Simulation summary

the GaAs(110) surface carrying 1.5 adsorbed chlorine atoms per nm², with no adsorbates beforehand (1.35 nm² supercell) was studied in r2SCAN+rVV10 (remark: from a provisional projection), where its ⟨ICOHP⟩ of intact As–Ga back bonds, before modification, surface As sites taking up 1 added Cl equals -5.25 eV and its ⟨ICOHP⟩ of intact As–Ga backbonds, after modification, surface As with 1 added Cl equals -4.68 eV.